1. Al4 Bi3 In3 P4 (R3m): PBEsol heat of formation -0.12 eV atom⁻¹
2. Cu1 Fe1 Pd2 (P4/mmm): r²SCAN+rVV10 heat of formation -0.13 eV atom⁻¹